interstitial O at the (111) twin boundary in NiSi with the MnP structure, one solute atom per 1.14 nm²
functional: RPBE
remark: not checked against measurements
segregation energy from its most stable form, which pushes one Ni off its site into an interstice, in bulk NiSi (negative if bound) (most stable site): -1.77 eV